DFT results

Formula  System  Functional  Remark  Molecular adsorption energy (negative if bound) [eV]
a-HfO2 with a surface OH coverage of 6.7 per nm²  GaCl3 adsorbed on a full inhibitor layer of (dimethylamino)trimethylsilane (bound by SiMe3(NMe2) + H* → SiC3H9* + C2H7N; 2.5 per nm²), 1.19 nm² cell  HSE06-D3(BJ)//r2SCAN+rVV10  not checked against measurements; one patch of a glass that a learned potential made  -2.07